DFT results

- O<sub>6</sub>PbSnSr<sub>2</sub> (space group P4/mmm, no. 123): LDA (remark: doubtful) average DOS within approximately ±0.2 eV of the Fermi level 0.026 states/eV per atom
- AgF<sub>6</sub>Sn (space group P-1, no. 2), (001) plane strained biaxially by +3%: LDA perpendicular strain ε<sub>⊥</sub> along the (001) normal -2.855 %